SevenNet-0 (machine-learned potential) gives a neutral N vacancy in TiHf3C3N in R3m (32-atom cell, from the pure elements) a ΔEf of 3.44 eV.
r²SCAN+D3(BJ) gives a neutral Au vacancy in Au6Cs4S5 in No. 157 (supercell size: 30 atoms, reference: pure elements) (remark: doubtful: it includes the strain energy of another functional's geometry) a ΔEf of 1.26 eV.
r2SCAN gives a neutral In vacancy in CuInO6Sn2 in No. 146 (supercell size: 40 atoms, reference: pure elements) (remark: doubtful: it includes the strain energy of another functional's geometry) a ΔEf of 4.05 eV.
PBEsol gives a neutral native O interstitial in MgGeO3 (magnesium metagermanate) in No. 155 (supercell size: 40 atoms, reference: pure elements) a ΔEf of 2.04 eV.
PBEsol predicts that a neutral N antisite on the Al site in ordered Al0.75Ga0.25N in No. 221 (supercell size: 32 atoms, reference: pure elements) has a ΔEf of 8.76 eV.
MACE-MPA-0 (machine-learned potential) gives a neutral In vacancy in ordered Al0.75In0.25 in No. 139 (supercell size: 36 atoms, chemical potential limit: In-rich) a ΔEf of 0.28 eV.
PBE predicts that a neutral N vacancy (site 8 of 8) in ordered Sn0.5Ge1.5SiN4 in No. 6 (supercell size: 28 atoms, reference: pure elements) has a ΔEf of 2.30 eV.
WC gives a neutral La vacancy in AuCu3-type LaPd3 (supercell size: 32 atoms, chemical potential limit: Pd-rich) (remark: doubtful: it includes the strain energy of another functional's geometry) a ΔEf of 2.84 eV.
LDA gives a neutral native Ga interstitial in ordered Ga0.5Al0.5P in No. 115 (supercell size: 32 atoms, reference: pure elements) (remark: doubtful: it includes the strain energy of another functional's geometry) a ΔEf of 3.28 eV.
PBE predicts that a neutral Si antisite on the Ge site in ordered Ge0.125Si0.875 in No. 146 (supercell size: 32 atoms, chemical potential limit: Si-rich) has a ΔEf of 1.27 eV.
MACE-MPA-0 (machine-learned potential) predicts that a neutral Mg-on-Li antisite in Li3Mg3Hg2 in P-6m2 (24-atom cell, from the pure elements) has a ΔEf of 0.18 eV.
PW91 gives a neutral Te vacancy (next to 1 Cd and 3 Mg) in ordered Mg0.5Cd0.5Te in No. 160 (supercell size: 28 atoms, reference: pure elements) (remark: doubtful: it includes the strain energy of another functional's geometry) a ΔEf of 2.67 eV.